Formula & Space group & System & Method & Remark & Result & experiment \\
\hline
NbCu$_{3}$ & Fm-3m & - & LAK & - & reflectivity R(λ = 589 nm) 53.82 %; refractive index at 589 nm 2.669; Im(ñ) at 589 nm 3.108; refractive index at 193 nm 1.733; Im(ñ) at 193 nm 2.054 & - \\
BaNb$_{4}$O$_{6}$ & P4/mmm & - & PBEsol & - & reflectivity R(λ = 589 nm) 46.73 %; refractive index at 589 nm 2.728; Im(ñ) at 589 nm 2.566; refractive index at 193 nm 1.628; Im(ñ) at 193 nm 1.293 & - \\
V$_{4}$GaGe & P4/mmm & - & r2SCAN & - & reflectivity R(λ = 589 nm) 53.46 %; refractive index at 589 nm 4.059; refractive index at 193 nm 1.821; Im(ñ) at 193 nm 2.480 & - \\
KIrF$_{6}$ & R-3m & - & r2SCAN & doubtful: two programs disagree under PBEsol & reflectivity R(λ = 589 nm) 9.158 %; refractive index at 589 nm 1.868; refractive index at 193 nm 2.074; Im(ñ) at 193 nm 0.084 & - \\
YAsTe & Pnma & - & r2SCAN & doubtful & reflectivity R(λ = 589 nm) 42.02 %; Im(ñ) at 589 nm 1.842 & - \\
AgAuSn$_{8}$ & C222 & - & PBEsol & - & reflectivity R(λ = 589 nm) 78.19 %; refractive index at 589 nm 2.610; Im(ñ) at 589 nm 5.902; refractive index at 193 nm 0.513; Im(ñ) at 193 nm 2.006 & - \\
PdTe$_{2}$ & Pa-3 & at 4 GPa & PBEsol & - & reflectivity R(λ = 589 nm) 61.95 %; refractive index at 589 nm 2.873; Im(ñ) at 589 nm 3.899; Im(ñ) at 193 nm 1.883 & - \\
Hf2VSn & P4/mmm & - & r2SCAN & - & reflectivity R(λ = 589 nm) 47.88 %; refractive index at 589 nm 3.431; Im(ñ) at 589 nm 2.588; refractive index at 193 nm 1.351; Im(ñ) at 193 nm 2.367 & - \\
CoNi$_{2}$Cu$_{5}$ & C2/m & - & PBEsol & - & reflectivity R(λ = 589 nm) 64.75 %; refractive index at 589 nm 2.280; Im(ñ) at 589 nm 3.888; refractive index at 193 nm 1.149; Im(ñ) at 193 nm 1.873 & - \\
HIrS$_{2}$ & Pmn2$_{1}$ & - & r2SCAN+D3(BJ) & doubtful & reflectivity R(λ = 589 nm) 39.03 %; refractive index at 589 nm 3.070; Im(ñ) at 589 nm 1.891 & - \\
normal spinel MgAl$_{2}$O$_{4}$ & - & -1.5% uniaxial strain along [111] & PBEsol & - & reflectivity R(λ = 589 nm) 7.915 %; refractive index at 589 nm 1.783; Im(ñ) at 589 nm 0.000; refractive index at 193 nm 2.035; Im(ñ) at 193 nm 0.203 & unstrained MgAl2O4 (spinel, Fd-3m): refractive index = 1.718 (isotropic) \\
RbCuInF6 & P312 & - & r2SCAN & - & reflectivity R(λ = 589 nm) 3.448 %; refractive index at 589 nm 1.456; Im(ñ) at 589 nm 0.012; refractive index at 193 nm 1.545; Im(ñ) at 193 nm 0.037 & - \\
Al$_{2}$Pt & Cmc2$_{1}$ & - & PBEsol & doubtful & reflectivity R(λ = 589 nm) 55.35 %; refractive index at 589 nm 2.580; Im(ñ) at 589 nm 3.209; refractive index at 193 nm 1.429; Im(ñ) at 193 nm 2.173 & - \\
MoSnO$_{2}$ & P3m1 & - & r2SCAN+rVV10 & - & reflectivity R(λ = 589 nm) 83.68 %; refractive index at 589 nm 0.846; Im(ñ) at 589 nm 4.163; refractive index at 193 nm 1.954; Im(ñ) at 193 nm 1.167 & - \\
RuCu3Ga5 & I-4m2 & at 10 GPa & PBEsol & - & reflectivity R(λ = 589 nm) 63.05 %; refractive index at 589 nm 3.387; Im(ñ) at 589 nm 4.174; refractive index at 193 nm 1.043; Im(ñ) at 193 nm 2.250 & - \\
Co5GaAs & P4/mmm & - & r2SCAN & - & reflectivity R(λ = 589 nm) 60.41 %; refractive index at 589 nm 2.199; Im(ñ) at 589 nm 3.462; refractive index at 193 nm 1.722; Im(ñ) at 193 nm 1.587 & - \\